Calculated properties

r2SCAN+U run on monoclinic Ag₄Ni₂(TeO₆)(TeO₃) (space group Cm) finished: shear modulus = 21 GPa, Young's modulus = 56 GPa
r2SCAN+rVV10 run on chalcopyrite CdSiAs₂ finished: shear modulus = 34 GPa, Young's modulus = 89 GPa
r2SCAN+U run on YTiO3 (space group P1) finished: shear modulus = 65 GPa, Young's modulus = 170 GPa
r2SCAN+rVV10 run on triclinic Mg₃W₃Si₄O₁₀S₆F₂ (space group P1) finished: shear modulus = 40 GPa, Young's modulus = 101 GPa